Task: estimate the GGA-PBEsol result for the neutral V_Al defect (site 1 of 2) in ordered Sc₀.₄Ga₀.₂Al₀.₄N in No. 160 (40 atoms/cell) (remark: doubtful).
Answer: net spin moment of the cell 0.413 μB and largest spin moment on one atom 0.137 μB